First-principles data

According to TASK, an O vacancy near the interface of orthorhombic Hf0.5Zr0.5O2(100) on amorphous SiO2 (5.7 Å from interface 1 in a-SiO2, coordinated by 2 Si) (remark: one site in one model; shallow levels aren't counted; includes a wider rearrangement of the stack) has a favored charge state at EF = EV of orthorhombic Hf0.5Zr0.5O2 of 2 e and a stable charge state with the Fermi level at the CBM of orthorhombic Hf0.5Zr0.5O2 of 0.00 e.